Calculated properties

compound; space group; method; remark; energy of mixing from Rb2MnF5 and K2MnF5 in the P4/mmm structure [meV/atom]
KRbMnF5 (potassium rubidium manganese fluoride); Pmmm, #47; B3PW91; doubtful: it includes the strain energy of another functional's geometry; -0.375